Calculated properties

Q: What does RPBE ΔSCF on r²SCAN+rVV10 geometries give for a surface Ru atom (bonded to 9 Ru, and to F of the adsorbate; 1.2 Å below the adsorbate-free surface's top heavy atom) beside reacted CF2 (split into CF (on Ru) and F (on Ru)) on Ru(0001) surface with a 1/4 ML p(2×2) oxygen adlayer in hcp hollow sites (adsorbate coverage of 0.99 per nm²) (remark: its lab check passed, but had no case like this; other products may be lower)?
A: The Ru 3d5/2 core-level binding energy (CLBE, Fermi-level reference, aligned to one measured peak) is 279.78 eV and the Ru 3d5/2 binding energy shift relative to the substrate peak is -0.22 eV.

Q: What does r²SCAN ΔSCF on r²SCAN+rVV10 geometries give for a surface Ru atom (bonded to 6 Al and 4 Ru, and to Cl of the adsorbate; level with the adsorbate-free surface's top heavy atom; one of 2 alike) beside reacted NbCl5 (split into Cl3Nb (on Al and Ru) and 2 × Cl (on Al and Ru)) on bare RuAl(110) (coverage 1.00 per nm²) (remark: its lab check passed, but had no case like this; its calibration, in a metal, may not carry over; other products may be lower)?
A: The Ru 3d5/2 core-level binding energy (CLBE, Fermi-level reference, aligned to one measured peak) is 278.66 eV.